Computed values

1. HfWSe4 in P2/m: r²SCAN+rVV10 formation energy -0.9 eV per atom